First-principles data

When a Zn atom (neighbours O at 1.90, 1.96 and 1.96 Å; nearest metal Zn at 2.69 Å; 2.03 Å from the defect) at an O vacancy (charge +1; the missing O was bonded to 4 Zn; nearest metals Zn at 1.8 Å, Zn at 1.9 Å, Zn at 2.0 Å, Zn at 2.5 Å and Zn at 3.2 Å) in amorphous In-Zn-O with In:Zn = 1:5 is calculated with HSE06 on r2SCAN geometries (remark: a learned potential made the glass; this form is never the stable one in HSE06), the site-projected s spin magnetisation (PAW sphere) is 0.024 electrons, the p-electron spin moment of the atom within its PAW sphere is 0.030 electrons and the nd↑ − nd↓ in the atom's PAW sphere is 0.008 electrons.
When the reaction SiC* → C* + Si* on Ir(211) is calculated with rev-vdW-DF2 (remark: not checked against measurements), the reaction energy E_rxn, non-interacting separate adsorbates is -0.86 eV.
When an O atom (bonded to 2 In, 1 Ga and 1 Zn at 1.94 to 2.32 Å) in a-InGaZnO₄ (defect-free, melt-quenched sample 1) is calculated with HSE06 on r2SCAN geometries (remark: such values missed their lab check; a learned potential made the glass), the ¹⁷O NMR quadrupolar coupling parameter C_Q is -3.33 MHz.
When amorphous indium zinc oxide (1:3 In:Zn) with one O replaced by N (site: O, original first shell: 3 Zn at 1.97/1.99/2.06 Å + 1 In at 2.22 Å) is calculated with DFT-r2SCAN (remark: a learned potential made the glass; not checked against measurements, and a related check on crystals missed; a single hole may be bound too weakly; one site in one model), the effective two-electron correlation energy (U_eff) is 0.25 eV.
We ran r2SCAN+rVV10 on the etch step Cl2(g) → Cl (near the surface, with no covalent bond to it) + Cl (on a further Si), with none of the surface's bonds parted (the first reaction of Cl2 near the Si-Ge back bond of (*Ge)SiCl3; once the site has reacted with 2 Cl2; Ge in place of two of the site's Si neighbours) on (2×1)-reconstructed Si(100) carrying one Cl on every dimer atom (lateral cell area of 1.18 nm²) (remark: this method missed its lab check on barriers; a higher saddle may lie on the way; another bond may react more easily; includes the strain of a crowded layer; the product is barely a minimum) and found that its reverse activation barrier, Ea,rev is 0.01 eV.
We ran DFT-PBEsol on W on Zr's site in ZrSi2 [Cmcm] (remark: not checked against measurements) and found that its E_f − E_f,min for W sites, Zr-rich limit bounded by zero native defect formation energy is 1.34 eV, its E_f − E_f,min for W sites, Si-rich limit bounded by zero native defect formation energy is 0.00 eV and its formation energy relative to the most stable W site, at the midpoint of the chemical potential range is 0.00 eV.
When an In atom (bonded to 6 O; 3.50 Å from the defect) at interstitial H (charge -1; as H on metal; nearest metals Ga at 1.7 Å, In at 1.9 Å, Zn at 2.2 Å, Ga at 3.0 Å and In at 3.4 Å) in amorphous phase of In-Ga-Zn-O with 3:1:2 cation stoichiometry is calculated with HSE06 on r2SCAN geometries (remark: such values missed their lab check, which had only other elements; a learned potential made the glass; the structure isn't a minimum in HSE06; usually not the lowest form at this charge), the ¹¹⁵In quadrupolar coupling constant C_Q is -179 MHz.
We ran DFT-r2SCAN on the symmetric Σ59 [11-2] (7-13) tilt grain boundary of fcc-Ag (remark: not checked against measurements) and found that its ideal work of separation referenced to relaxed pristine surfaces is 1.63 J/m^2 and its bulk work of separation W_sep for the same planes as the GB is 2.21 J/m^2.
We ran B2GP-PLYP-D3(BJ)//ωB97X-D3(BJ) on the gas-phase dissociative electron attachment e⁻ + YCl2 → YCl + Cl⁻ (remark: not checked against measurements) and found that its thermodynamic threshold (T = 0 K) is 1.43 eV.
We ran r2SCAN+rVV10 on an M-phase (P21/c) ZrO₂ (100) film with 6 layers of metal ions and vacuum on both sides (under -1.5% biaxial strain, clean surfaces) (remark: this method missed its lab check) and found that its expansion (+) or contraction (−) of the 1–2 cation layer spacing relative to bulk (numbering starts at the outermost layer, both faces averaged) is -1.9 %, its expansion (+) or contraction (−) of the 2–3 cation layer spacing relative to bulk (numbering starts at the outermost layer, both faces averaged) is 0.3 % and its expansion (+) or contraction (−) of the 3–4 cation layer spacing relative to bulk (numbering starts at the outermost layer, both faces averaged) is -0.2 %.
When MoCl5 adsorbed on a full inhibitor layer of ethanol (bound by EtOH + OH* → C2H5O* + H2O; 3.4 per nm²) on a-SiO₂ (4.1 OH/nm²) (lateral cell area: 1.45 nm²) is calculated with optB88-vdW//r2SCAN+rVV10 (remark: not checked against measurements; one patch of a glass that a learned potential made; the slab has a lower form), the adsorption energy for molecular (undissociated) adsorption, negative if favorable is -0.85 eV.
We ran r2SCAN on r2SCAN+rVV10 geometries on a free-standing (100) film of 6 cation layers cut from polar orthorhombic (Pca21) ZrO2 (polar axis c, 1×2 cell, bare, doped with 1 La for Zr and 1 interstitial H per 51 Å² cell, dopants in the outermost cation layer) (remark: the same calculation in r2SCAN+rVV10 missed its lab check; the doped film is only metastable) and found that its relative energy of La at this site vs. the film center (negative if more stable here) is -2.372 eV per La.
When the band of the antisymmetric deformation of CH3 bonded to C (6 modes per cell) at the reacting site after the step AsH2C(CH3)3(g) → AsHC(CH3)3* + H* (at two bonded surface atoms (bare Al and bare As)) on clean AlAs(110) (lateral cell size 1.4 nm²) is calculated with DFT-PBEsol (remark: the product may have lower forms), the intensity-weighted harmonic frequency ΣI_iω_i/ΣI_i is 1410 cm^-1.
We ran r2SCAN ΔSCF on HSE06 geometries on a Si atom (bonded to 4 O at 1.59 to 1.65 Å; 3.4 Å from the defect's centre; 2.3 Å into the amorphous SiO2 from the interface at the C face (000-1) of 4H-SiC) at interstitial O (charge +1; spin moment 1 μB; 0.8 Å into the 4H-SiC from the interface at the C face (000-1) of 4H-SiC) in a stack of nitrided SiO2 on the polar faces of 4H-SiC (remark: atoms' shifts narrowly missed their lab check; one small model of the interface; the mean of any spin-split line; a lower structure may be missing; the frozen core made Si's shifts 12% too large in test molecules) and found that its Si 2p core-level shift (CLS) referenced to the same atom in the defect-free cell is 0.88 eV.
When gaseous BBr2(SH) (name: dibromo(sulfanyl)borane) is calculated with binary-encounter-Bethe (BEB) theory on Hartree-Fock orbitals with an ωB97M-V threshold (remark: not checked against measurements), the peak electron-impact total ionization cross section (TICS) is 13.0 Å² and the E(σ_max) for electron-impact ionization is 64 eV.
When cyclo[C(CHCH₂)CHCHCHCH](ads) + O(ads) → cyclo[C(CHCH)CHCHCHCH](ads) + OH(ads) on Ru(0001) is calculated with r2SCAN+rVV10//rev-vdW-DF2 (remark: not checked against measurements), the reaction energy E_rxn, non-interacting separate adsorbates is 0.58 eV.
When the third transition state of the W-O bond rupture mechanism in the wet etching of WO₃ by aqueous HF₂⁻ (cluster model WO₂(OH)-OWO₂OH) (3 further explicit waters, etchant at 1 mol/L, a path on which the metal first binds the new group; at this point: W-O breaks) is calculated with B3LYP-D4/C-PCM, the length of the W–O bond to the leaving group is 3.048 angstrom and the abs(ν_imag) is 60 cm^-1.
When a Ga atom (bonded to 5 O; to 4 O without the defect; 2.86 Å from the defect) at an O vacancy (charge 0; the missing O was bonded to 1 In and 2 Ga; nearest metals In at 1.6 Å, Ga at 1.7 Å, Ga at 2.9 Å, In at 3.1 Å and Zn at 3.4 Å) in amorphous In-Ga-Zn oxide (In:Ga:Zn = 1:2:1) is calculated with LAK on r2SCAN geometries (remark: such values missed their lab check; a learned potential made the glass; includes a lasting rearrangement of the glass), the ⁷¹Ga quadrupole coupling constant (C_Q) is 22.2 MHz.
We ran r2SCAN+rVV10 on Ag adatom on free-standing 1L 1H-MoS₂ with a V_Mo + 3V_S defect complex of adjacent sites, cut from the upper face (adsorption site on approach from below) (remark: this method missed its lab check) and found that its out-of-plane position relative to the sheet center plane is -2.08 angstrom.
When Mo migration by the vacancy mechanism in Al3Sc [Pm-3m] (on Al's site, paired with a vacancy of Al) is calculated with RPBE on r2SCAN geometries (remark: not checked against measurements), the Eb(solute–vacancy), with Eb > 0 for attraction is 0.11 eV.
We ran B3LYP-D4/C-PCM on the transition state in the aqueous cleavage of the Ti-O bond of Ti(OH)2F-OTi(OH)3 (a cluster model of TiO2) by acid hydrolysis with H3O⁺ (3 further explicit waters, etchant at 1 mol/L, hydrolysis; at this point: Ti-O breaks) and found that its length of the Ti–O bond to the leaving group is 3.490 angstrom and its abs(ν_imag) is 43 cm^-1.
We ran r2SCAN+rVV10 on ZnEt2 adsorbed on aminated monoclinic HfO2(001), with 3.8 bridging NH2 and 3.8 bridging OH per nm² (intact molecule, surface coverage 0.95 nm^-2) (remark: the surface is metastable, as it has a lower form) and found that its sum of the net atomic Bader charges over the adsorbate is -0.04 e and its adsorption-induced vacuum level shift is 0.38 eV.
We ran ωB97X-D3(BJ) on gaseous InCl2(OSiH3)⁻ (doublet, anion of: dichloro(siloxo)indium) and found that its r(In-Cl) (center to ligand) is 2.435 angstrom, its distance between the indium and oxygen atoms is 2.055 angstrom, its Cl–In–Cl valence angle is 109 °, its smallest Cl–In–O bond angle is 103 ° and its widest angle at indium between In–Cl and In–O bonds is 106 °.
When tetragonal Pt₃Ga [I4/mcm, No. 140] (structure optimized with r2SCAN) is calculated with HSE06 + Boltzmann transport with a constant mean free path (remark: not checked against measurements; the lattice has imaginary phonons at 295 K in one or more functionals), the transverse ordinary magnetoresistance Δρ/ρ0 (three-axis mean, B × mean free path = 100 T·nm) is 1.4 %, the transverse ordinary magnetoresistance Δρ/ρ0 (three-axis mean, B × mean free path = 1000 T·nm) is 31 %, the longitudinal orbital magnetoresistance Δρ/ρ at Bℓ = 100 T nm, averaged over three axes is 0.83 % and the longitudinal orbital magnetoresistance Δρ/ρ at Bℓ = 1000 T nm, averaged over three axes is 18 %.
We ran DFT-PBEsol on monoclinic Pd₅Bi₂ [C2/m, No. 12] (r2SCAN-relaxed structure, b < c < a) and found that its resistivity × mean free path (constant MFP, based on direction-averaged conductivity) is 19.1 ×10⁻¹⁶ Ω m².
When an In atom (neighbours O at 2.10, 2.13, 2.13, 2.14 and 2.15 Å; nearest metal Zn at 2.97 Å) in amorphous phase of In-Ga-Zn-O with 2:1:2 cation stoichiometry (defect-free, melt-quenched sample 3) is calculated with r2SCAN ΔSCF (remark: not checked against measurements; a learned potential made the glass), the In 3d chemical shift in binding energy, referenced to the average of all In sites in the defect-free film is -0.24 eV.
When initially bare amorphous Al2O3, after adsorbing 9.9 HF per nm² (1.11 nm² cell) is calculated with r2SCAN+rVV10 (remark: a rebuilt layer, which a real surface needn't reach; one patch of a glass that a learned potential made; the slab may be too thin), the pre-modification mean Bader charge of surface O that becomes bonded to 1 added H is -1.71 e, the final-state mean Bader charge of surface oxygen bonded to 1 added H is -1.51 e, the mean d(O–Al) of intact back bonds, pre-modification, surface O receiving 1 added H is 1.746 angstrom and the average length of the unbroken O–Al back bonds after surface modification, for surface O atoms with 1 added H attached is 1.844 angstrom.
When the gas-phase reaction MgPhCl → MgCl + Ph is calculated with PBE0-D3(BJ), the Mg-C internuclear distance to the outgoing ligand in the undissociated reactant is 2.062 angstrom, the Σ(Wiberg-Mayer bond orders) to the leaving ligand is 0.51, the relaxed force constant of the bond that breaks is 179 N/m, the atoms-in-molecules (AIM) charge on the leaving ligand in the reactant is -0.76 e and the bond snapping energy (electronic, unrelaxed fragments) is 308 kJ/mol.
We ran PBEsol ΔSCF on HSE06 geometries on an O atom (bonded to 4 Hf at 2.03 to 2.35 Å; 3.8 Å into the amorphous HfO2 from the interface) in a stack of HfO₂ on (001) silicon (remark: atoms' shifts narrowly missed their lab check; one small model of the interface) and found that its ΔEB(O 1s) referenced to the average line position inside the a-HfO₂ layer is 0.05 eV, its initial-state shift ΔEB of the O 1s level relative to its mean in the interior of the amorphous HfO₂ is 0.15 eV and its electronic relaxation contribution to the O 1s BE shift from the average over interior oxygen atoms of the amorphous HfO₂ is -0.10 eV.
When the reaction N-H* + Ru(EtCp)2 → N-Ru(EtCp)* + EtCpH (Ru(EtCp)2 = bis(ethylcyclopentadienyl)ruthenium) on TiN(111), with a full layer of NH in the places of the next N (0.93 nm² cell) is calculated with optB88-vdW//r2SCAN+rVV10 (remark: not checked against measurements; the gaseous product is hardly bound there), the E(adsorbed products) − E(separated reactants) is 0.73 eV.
When the gas-phase dissociation InMe(OSiH3)⁺ → InMe + SiH3O⁺ (rearranged) is calculated with ωB97M-V//ωB97X-D3(BJ) (remark: not checked against measurements), the energy of dissociation at 0 K is 2.12 eV.
When AbC AcB-stacked antiparallel bilayer HfS₂ (biaxially strained by +2%, stacking written from the bottom layer up, anion sites capitalized) is calculated with rev-vdW-DF2 with spin-orbit coupling (remark: not checked against measurements), the difference in mean electrostatic potential at the atomic sites (upper layer minus lower) is 19.7 mV.